DFT results

With SevenNet-l3i5+D3(BJ) (machine-learned potential), we obtain for tetragonal Sr₂Lu₂O₅ (space group P4/mmm, tetragonal) a volume of 16 Å³ per atom.
With PBEsol, we obtain for rhombohedral CsRb₃Gd₄S₈ (space group R3̄m, rhombohedral) a net moment of 1.8 μB per atom.
With MACE-MPA-0 (machine-learned potential), we obtain for orthorhombic TiNb₆Al (space group Amm2, orthorhombic) a lowest optical phonon at the zone centre (negative if imaginary) of 102.6 cm⁻¹.
Calculations on rhombohedral Na₄HgP₂ (space group R3̄m, rhombohedral) (uniaxial strain ∥ [0001]: +0.75%) with LDA yield a calculated band gap of 0.7 eV.
Calculations on cubic ZrIrAs (space group P4̄3m, cubic) with PBEsol yield a density of states within about 0.4 eV of the Fermi level of 0.537 states/eV per atom, a shear modulus (Hill average) of 37.35 GPa, a Young's modulus (Hill average) of 103.1 GPa, a highest zone-centre vibration of the computed cell of 274.1 cm⁻¹, an energy relative to the F-43m order of 395.5 meV/atom and a Poisson's ratio (Hill average) of 0.380.
Calculations on hexagonal Zr₆PdSe₂ (space group P6̄2m, hexagonal) with HSE06 yield a bulk modulus of 131 GPa.
Calculations on triclinic ZrTiS₆ (space group P1̄, triclinic) with HSE06+D3(BJ) yield a volume of 19 Å³ per atom.
Calculations on tetragonal VRh₈ (space group I4/mmm, tetragonal) with PET-OMat-S (machine-learned potential) yield an energy of formation of -0.2 eV per atom.
With LDA, we obtain for rhombohedral RbBrF₆ (space group R3̄m, rhombohedral) a volume of 15 Å³ per atom.
With EAM (force field), we obtain for rhombohedral Ni₂CoAl₄ (space group R3̄m, rhombohedral) a lowest optical phonon at the zone centre (negative if imaginary) of 84.48 cm⁻¹.
With PET-OMAD-S (machine-learned potential), we obtain for tetragonal In₂GaAl₂As₅ (space group I4̄m2, tetragonal) (fixed In₂GaAl₂Sb₅ cell) a shear modulus (Hill average) of 24.78 GPa, a Young's modulus (Hill average) of 52.54 GPa, an elastic constant C11 of 54.59 GPa, an elastic constant C12 of -0.77 GPa, an elastic constant C13 of 5.97 GPa and an elastic constant C33 of 47.73 GPa.
Calculations on rhombohedral TlRbSn₂O₃ (space group R3̄m, rhombohedral) with DD-PBE0 yield a calculated smallest direct gap of 2.180 eV and a median energy of the optical transitions of 5.009 eV.
Calculations on trigonal GeSn₄S₇Se₃ (space group P3m1, trigonal) with r2SCAN+rVV10 yield a volume of 23 Å³ per atom.
With PBEsol, we obtain for cubic ZrCd₃ (space group Pm3̄m, cubic) an elastic constant C44 of 58.35 GPa, a Poisson's ratio (Hill average) of 0.323, a longitudinal speed of sound in a polycrystal of 4.000 km/s, a transverse speed of sound in a polycrystal of 2.044 km/s and an elastic Debye temperature of 249.0 K.
Calculations on cubic Cr₃Pd (space group Pm3̄n, cubic) with r2SCAN yield a volume of 12 Å³ per atom.
With PET-MAD-S 1.6 (machine-learned potential), we obtain for Zr2Sn (space group P63/mmc) a lowest optical phonon at the zone centre (negative if imaginary) of 85.98 cm⁻¹.
Calculations on TiZn7 (space group Fm-3m) with r2SCAN yield a density of states within about 0.4 eV of the Fermi level of 0.519 states/eV per atom.
Calculations on orthorhombic Ti₃Co₅Al₄ (space group Pmm2, orthorhombic) (+4.5% equibiaxial strain in (010)) with PET-OMat-S (machine-learned potential) yield an energy relative to the unstrained cell of 33.07 meV/atom and a mean in-plane stress, positive in tension of 7.869 GPa.
With LDA, we obtain for cubic NaReF₆ (space group Fm3̄m, cubic) (remark: doubtful: it includes the strain energy of another functional's geometry) an energy of formation of -2.5 eV per atom.
Calculations on HfZrTi2Mn2Ru2 (space group P-4m2) with PBEsol yield a bulk modulus of 195 GPa.
With LDA, we obtain for AuLi2 (space group Immm) a calculated band gap of 0.0 eV.
Calculations on orthorhombic YLuNi₂In₄ (space group Amm2, orthorhombic) with PBEsol yield an energy of formation of -0.5 eV per atom.
With HSE06, we obtain for gahnite (ZnAl₂O₄) (+1% strain along [110], no Poisson relaxation) (remark: doubtful) a hole mass (harmonic mean over directions) of 1.104 m_e.
Calculations on rhombohedral NaGdSe₂ (space group R3̄m, rhombohedral) with HSEsol yield a volume of 25 Å³ per atom.